First-principles data

Formula  Symmetry  System  Theory  Remark  Result
gaseous SiHMe2Cl⁻  -  doublet, anion of: chlorodimethylsilane  ωB97X-D3(BJ)  the ion is at best metastable  zero-point vibrational energy (ZPVE) 2.200 eV
product adduct of the vapor-phase abstraction step ReF<sub>6</sub> + SiH<sub>3</sub> → ReF<sub>5</sub> + SiH<sub>3</sub>F  -  spin multiplicity 3  PW6B95-D3(BJ)//ωB97X-D3(BJ)  not checked against measurements; strong spin-orbit coupling is left out  relative enthalpy ΔH at 298 K (isolated reactants taken as zero) -309.5 kJ mol⁻¹
W(110) (clean surface)  -  reaction ZrCp(NMe2)3 → C11H22N3Zr* + H* (by C-H scission; ZrCp(NMe2)3 = (cyclopentadienyl)tris(dimethylamido)zirconium), at a gas pressure of 10 Pa, in a 1.13 nm² simulation cell  transition-state theory on optB88-vdW//r²SCAN+rVV10  r2SCAN+rVV10 missed its lab check on sticking probabilities; crowded by its periodic images  lg(k<sub>rev</sub>/s⁻¹), T = 250 °C 3.1; log10 of the reaction probability at 250 °C 0.0
the intermediate in the aqueous cleavage of the Ge-H bond of Ge(SiH3)(OH)2-H (a cluster model of SiGe) by water  -  3 further explicit waters, in pure water, associative path; at this point: adduct  B3LYP-D4/C-PCM  -  Ge–H_LG distance (LG: leaving group) 1.541 angstrom
low-density a-InGaZnO<sub>4</sub> model with ρ = 5.24 g·cm⁻³  -  Ga atom (bonded to 4 O; 3.65 Å from the defect) at an O vacancy (charge 0; the missing O was bonded to 2 Ga and 1 Zn; nearest metals Zn at 1.4 Å, Ga at 1.7 Å, Ga at 2.8 Å, Ga at 3.6 Å and In at 3.7 Å)  LAK on r²SCAN geometries  such values missed their lab check; a learned potential made the glass  ⁷¹Ga quadrupole coupling C_Q (eQV_zz/h) 15.0 MHz
decomposition of adsorbed Ir(CH<sub>2</sub>CHCH<sub>2</sub>)(CO)<sub>2</sub> to adsorbed Ir(CH<sub>2</sub>CHCH<sub>2</sub>)(CO) and adsorbed CO on the Ir(211) surface  -  -  rev-vdW-DF2  -  Ir-C bond length in the transition state (breaking bond) 2.28 angstrom; imaginary frequency of the transition state (magnitude, rigid slab) 155 cm⁻¹; Q<sub>ads</sub>^TS (Bader, net) -0.18 e; ZPE difference between transition state and initial state -0.02 eV
surface decomposition of SiH<sub>2</sub>I* to SiH<sub>2</sub>* + I* on the Si termination of Mo<sub>3</sub>Si(110)  -  -  RPBE//rev-vdW-DF2  -  activation energy from the adsorbed reactant 0.24 eV
Si  -  substitutional Mg, total magnetic moment 1 μB for q = -1 and 0 μB for q = -2  hybrid DFT (HSE06)  -  ΔQ (-1/-2) 1.34 amu^½ Å; ΔR<sub>max</sub> between charge states -1 and -2 0.14 angstrom
tetragonal (P42/nmc) Hf0.5Zr0.5O2 with uncompensated vacancies on 4.69% of the O sites  -  stress-free, one quasi-random Hf16Zr16O61 cell  DFT (r2SCAN)  not checked against measurements  calculated E<sub>gap</sub> (counting any defect levels) 1.2 eV
a-SiO<sub>2</sub> with a surface OH coverage of 4.1 per nm²  -  reaction [C4H9O3P]H* + Hf(NMe2)4 → [C4H9O3P]Hf(NMe2)3* + HNMe2 (Hf(NMe2)4 = tetrakis(dimethylamido)hafnium) at a full inhibitor layer of butylphosphonic acid (bound by BuPO3H2 + OH* → PC4H10O3* + H2O; 3.4 per nm²), at a gas pressure of 10 Pa, in a 1.45 nm² simulation cell  transition-state theory on rev-vdW-DF2//r²SCAN+rVV10  not checked against measurements; from a constrained structure, not a true saddle; one patch of a glass that a learned potential made; the slab has a lower form; the top may be a constrained point on the way into the layer; with estimated vibrations  Arrhenius activation energy of the reaction from the adsorbed state at 250 °C 0.40 eV; log10 of the forward rate constant from the adsorbed state (s⁻¹) at 250 °C 6.4; log10 of the reaction probability at 250 °C -8.0
C–C bond cleavage in star-shaped C4* to give CCC* + C* on the Mo(110) surface  -  star-C4: three bare carbon atoms around a fourth  rev-vdW-DF2  -  d<sub>TS</sub>(C–C) of the breaking bond 1.91 angstrom; imaginary frequency of the transition state (magnitude, rigid slab) 406 cm⁻¹; Q<sub>ads</sub>^TS (Bader, net) -2.61 e; ZPE difference between transition state and initial state -0.04 eV
gas-phase reaction BH2Br → BH2 + Br  -  -  r²SCAN+rVV10//PBE0-D3(BJ)  not checked against measurements  molar enthalpy of reaction at 298 K 439.0 kJ mol⁻¹
amorphous Al2O3 with 7.2 OH per nm²  -  C atom (bonded to 3 H and C; C-C 1.48 Å) of intact adsorbed acetone, coverage 0.90 per nm²  r²SCAN ΔSCF on r²SCAN+rVV10 geometries  not checked against measurements; one small patch, and a learned potential made the glass; the surface is metastable, as it has a lower form  core-level C 1s binding-energy shift (relative to C bonded to 3 H and C in gaseous acetone) -0.40 eV; initial-state part of the C 1s shift (relative to C bonded to 3 H and C in gaseous acetone) 0.58 eV; final-state (screening) part of the C 1s shift (relative to C bonded to 3 H and C in gaseous acetone) -0.98 eV
oxygen vacancy (V_O) close to the interface between amorphous HfO<sub>2</sub> and amorphous InGaZn<sub>4</sub>O<sub>7</sub>  -  2.9 Å into the amorphous InGaZn4O7 from interface 2, total charge 0, reaction: the O vacancy + H2 → 2 H on its cations  hybrid DFT (HSE06)  one path at one site in one model; the reactants have a lower arrangement; not checked against measurements  IS energy referenced to the separated reactants, neutral site and gas-phase H<sub>2</sub> 0.69 eV
Ga vacancy in freestanding monolayer GaTe  -  -  r²SCAN+rVV10  such values missed their lab check  charge-state transition level (1−/2−) referenced to the VBM 2.41 eV; charge-state transition level (1−/2−) under the CBM -0.56 eV; CTL (-1/-2) w.r.t. vacuum -3.13 eV
surface V_Pd on Pd<sub>2</sub>Si(11-21) (Fe<sub>2</sub>P prototype, Pd/Si termination)  -  outermost atoms shifted to the lowest-energy configuration found without enlarging the as-cut cell  RPBE  not checked against measurements; the crystal distorts easily, so it may depend on the cell  effective formation energy at 300 °C relative to the stoichiometric bulk crystal 0.59 eV
the aqueous equilibrium [Hf(OH)4(H2O)2] + HCO3⁻ + H⁺ ⇌ [Hf(CO3)(OH)2(H2O)3] + H2O  -  ligand, in any protonation state: carbonate  ωB97M-V/C-PCM//B3LYP-D4 with no outer waters and a literature proton hydration energy  not checked against measurements, and ωB97M-V/SMD's mean absolute error on binding constants is 8.1 log units  logarithm of the equilibrium constant (log_10 K) at 25 °C 10.4
conversion of adsorbed cyclic CCCHCHCH into adsorbed CHCHCHCC on NbSi<sub>2</sub>(10-12) with Si termination  -  -  r²SCAN+rVV10//rev-vdW-DF2  the same calculation in rev-vdW-DF2 missed its lab check; the surface itself rearranges  activation energy from the adsorbed reactant 2.07 eV
Si3N4  P63/m  cleavage through a sheet of interstitial H in the (10-10) plane, β-Si3N4-type structure, 9.06 H per nm² or 2 per primitive cell of the plane, neutral cell, cut between atomic planes 1.24 Å apart, with Si outermost on both sides  DFT (r2SCAN)  -  unrelaxed separation energy at an opening displacement of 2.2 Å 2.942 J/m²; decohesion energy for complete rigid separation 3.110 J/m²
bare Ru(0001)  -  reaction HexSH → C6H13S* + H* (by S-H scission; HexSH = hexanethiol), 1.01 nm² cell  r²SCAN+rVV10  -  partial charge of the reacting S atom at the transition state from Bader analysis -0.15 e; partial charge of the reacting H atom at the transition state from Bader analysis -0.03 e
gas-phase fragmentation of the TiOI⁻ anion to I⁻ and neutral TiO  -  -  ωB97M-V//ωB97X-D3(BJ)  not checked against measurements  ΔE<sub>diss</sub>(0 K) 1.89 eV
CoSi<sub>2</sub>  Fm-3m, No. 225  off-center Nb_Co  r²SCAN + defect scattering theory  not checked against measurements  residual resistivity increase per at.% of defects, dilute limit 19.3 μΩ cm per at.%
post-abstraction complex for MoF<sub>5</sub> + H → MoF<sub>4</sub> + HF (gas phase)  -  spin multiplicity 3  r²SCAN-D4//ωB97X-D3(BJ)  not checked against measurements  relative enthalpy ΔH at 298 K (isolated reactants taken as zero) -176.9 kJ mol⁻¹
gaseous SeO2⁺  -  doublet, cation of: selenium dioxide  ωB97X-D3(BJ)  -  harm. freq. (mode 1/3, ascending) 265 cm⁻¹; harm. freq. (mode 2/3, ascending) 738 cm⁻¹; harm. freq. (mode 3/3, ascending) 1124 cm⁻¹